Simulation summary

* Hf3ZrO8 (Pmm2), neutral Hf vacancy (V_Hf) (site 1 of 2), 24-site supercell: PW91 net spin moment of the cell 4 μB, largest spin moment on one atom 0.586 μB
* 3C-SiC(110) surface (F-43m), hydrogen-terminated film, 4.6 Å thick: PBE0@PBE theoretical smallest direct gap 4.547 eV [experiment: bulk SiC (3C, F-43m): smallest direct gap 5.8 eV (X5v-X1c critical point transition, assigned with band calculation, reflectivity)]